According to vdW-DF3-opt2, alpha-vanadium(V) oxide(100) (Pmmn) (film thickness 7.1 Å) has an ionization potential (IP) of 7.86 eV.
At the r2SCAN level, the Si$_\text{As}$ defect (site 2 of 2) in InGa$_{2}$P$_{2}$As (P3m1) (1 in every 6 substituted) shows an a-axis lattice constant of 4.005 Å, a cell length c of 19.72 Å, an average distance from the dopant site to its 4 nearest neighbors of 2.439 Å and a change in average atomic volume of -0.258 %.
According to r2SCAN, RbScGeCl₆ (P312) has an enthalpy of formation of -1.89 eV atom⁻¹.
At the r2SCAN+SOC level, the yttrium silver aluminum germanide Y$_{3}$Ag$_{3}$Al$_{7}$Ge (Cm) (closely spaced impurity pair) (remark: doubtful: it includes the strain energy of another functional's geometry) shows a pair interaction energy E$_{int}$ (negative values indicate attraction) of 0.063 eV.
According to r2SCAN, the Se$_\text{Ga}$ defect (6-fold site) in β-gallium(III) oxide (1 in every 16 substituted) has an a-axis lattice constant of 12.38 Å, a b of 3.075 Å, a cell length c of 5.865 Å, an average distance from the dopant site to its 6 nearest neighbors of 2.091 Å and a change in average atomic volume of 3.346 %.
At the PBEsol level, the titanium germanide Ti$_{3}$Ge (I4/mmm) shows an average DOS within approximately ±0.4 eV of the Fermi level of 1.145 states/eV per atom.
According to SOGGA, the (100) surface plane of barium manganese germanide BaMn$_{2}$Ge$_{2}$ (I4/mmm) (film thickness 6.0 Å) (remark: doubtful: it includes the strain energy of another functional's geometry) has a specific surface energy of 1.20 J/m².
According to HSE06, a neutral Au-on-In antisite (13-fold site) in Ni6AuAg3In2 (P3m1) (36-atom cell) has an average DOS within approximately ±0.4 eV of the Fermi level of 0.497 states/eV per atom.
At the vdW-DF2 level, the (001) surface of ZrMoGe (Pnma) (4.1 Å film) shows an average DOS within approximately ±0.2 eV of the Fermi level of 1.033 states/eV per atom.
At the r2SCAN-L level, the B$_\text{i}^{0}$ defect in Sr$_{4}$ZnIn intermetallic (P4/mmm) (24-atom supercell, elemental reference states) (remark: doubtful: it includes the strain energy of another functional's geometry) shows an E$_{f}$ of 1.22 eV.
According to PBEsol, the (010) surface plane of TaNb$_{2}$ intermetallic (Cmmm) (film thickness 20.8 Å) has an average DOS within approximately ±0.2 eV of the Fermi level of 1.418 states/eV per atom.
At the PBEsol level, Pb substituting for In in InTe (Fm-3m) (1 in 16) shows a substitution energy E$_{sub}$ of 0.04 eV.
At the BLYP level, the (11-20) surface plane of cadmium zinc sulfide CdZn$_{2}$S$_{3}$ (R3m) (film thickness 3.9 Å) shows an EA of 2.73 eV.
At the r2SCAN+D3(BJ) level, an isolated sheet of Zr$_{2}$SSe$_{2}$Te (Cm) (1 monolayer) (remark: doubtful) shows an ionization potential (IP) of 5.31 eV.
At the PBEsol+SOC level, the Ga$_\text{In}$ defect in Np$_{2}$Pd$_{2}$In intermetallic (P4/mbm) (1 in every 6 substituted) (remark: not the ground state) shows an average DOS within approximately ±0.4 eV of the Fermi level of 2.401 states/eV per atom, a total magnetization of the cell of 40.73 μ_B, a largest local spin magnetic moment μ$_{spin}$ of 3.245 μ_B and a maximum absolute local orbital moment of 3.410 μ_B.
According to PBEsol+D3(BJ), the Ca$_\text{Ba}^{0}$ defect (site 1 of 2) in ordered Ba$_{0.75}$Ca$_{0.25}$F$_{2}$ (I4/mmm) (24-atom supercell, elemental reference states) (remark: doubtful: it includes the strain energy of another functional's geometry) has an E$_{f}$ of 0.48 eV.